Computed values

PBEsol gives Sr2TiPbO6 in Fm-3m a formation energy of -2.48 eV/atom.

PBEsol predicts that GaSc4YN6 in Cm, no. 8 has a formation energy of -1.66 eV/atom.

PET-OMAD-S (machine-learned potential) gives AlBSb2 in Amm2 (remark: doubtful: it includes the strain energy of another functional's geometry) a formation energy of 0.70 eV/atom.

PBE+U gives Ga6Ir7Gd4 in Im-3m, no. 229 a formation energy of -0.70 eV/atom.

rev-vdW-DF2 gives Pb2Ge2SSeTe2 in Pm a formation energy of -0.27 eV/atom.

PET-MAD-S 1.6 (machine-learned potential) gives LiAgCl3 in R3c a formation energy of -1.12 eV/atom.

LDA predicts that Ni2SbTe2 in P6_3/mmc, no. 194 (remark: doubtful: it includes the strain energy of another functional's geometry) has a formation energy of -0.26 eV/atom.

RPBE gives hexagonal pentatantalum trisilicide in P6_3/mcm, no. 193 (remark: doubtful: it includes the strain energy of another functional's geometry) a formation energy of -0.49 eV/atom. Experimentally, Ta5Si3 (I4/mcm) has a formation enthalpy of -76 kcal/mol (298 K).

LDA predicts that GaInS2 in P3m1, no. 156 (remark: doubtful: it includes the strain energy of another functional's geometry) has a formation energy of -0.73 eV/atom.

vdW-DF-cx predicts that Pb2NiSe2Te in P3m1 has a formation energy of -0.23 eV/atom.

PET-OMat-S (machine-learned potential) predicts that Al3Cd5 in F222, no. 22 has a formation energy of 0.13 eV/atom.

SCAN predicts that PdTi3Si4 in Pm, no. 6 (remark: doubtful: it includes the strain energy of another functional's geometry) has a formation energy of -0.57 eV/atom.

LAK predicts that L12 Ni3Pt (remark: doubtful: it includes the strain energy of another functional's geometry) has a formation energy of -0.13 eV/atom.

PBE gives LaTaO4 in P-4m2 a formation energy of -2.88 eV/atom.

MACE-MPA-0 (machine-learned potential) gives PtSc5Sb3 in P6_3/mcm, no. 193 a formation energy of -0.93 eV/atom.

PBE predicts that Cd4Mg3SeTe6 in Cm, no. 8 (remark: doubtful: it includes the strain energy of another functional's geometry) has a formation energy of -0.66 eV/atom.

LDA gives Mg3ZnSe4 in P4/mmm a formation energy of -1.06 eV/atom.

r2SCAN+SOC predicts that ZrI5 in Cmcm, no. 63 (remark: doubtful: it includes the strain energy of another functional's geometry) has a formation energy of -0.85 eV/atom.

PET-OMat-S (machine-learned potential) predicts that AgMgGa2Ge2 in P3m1 has a formation energy of 0.04 eV/atom.

MACE-MPA-0 (machine-learned potential) predicts that NiFeMn in Imm2, no. 44 has a formation energy of 0.01 eV/atom.

MACE-MPA-0 (machine-learned potential) gives CrNbSi in P-62m, no. 189 a formation energy of -0.51 eV/atom.

PBEsol predicts that Cd5Se4Te in C2/m, no. 12 has a formation energy of -0.42 eV/atom.

PBEsol gives MgZn2O3 in P63mc a formation energy of -1.90 eV/atom.

PBE gives BiSn in P6_3/mmc, no. 194 a formation energy of 0.08 eV/atom.